First-principles data

With r²SCAN, we obtain for Ru_Al at the Σ5 (210)[001] STGB of CsCl-type RuAl (interface area per antisite atom A = 1.19 nm²) (remark: not checked against measurements) a segregation energy at the most stable site, relative to a substitutional site in bulk RuAl (negative = favorable segregation) of -0.53 eV.